First-principles data

MoF2 on C-precovered Mo(110) (10.7 C/nm²), 1.12 nm² surface supercell by rev-vdW-DF2 (remark: the surface itself rearranges; the layer rearranges into a higher form than its reference, and a lower one may exist; the layer has a lower arrangement that the search missed; may include a further rebuilding of the surface) → minimum Mo(ads)-Mo(surf) bond distance 2.64 Å, shortest F–Mo bond length between adsorbate and surface 2.02 Å, maximum Mo–F bond distance in the adsorbate 2.35 Å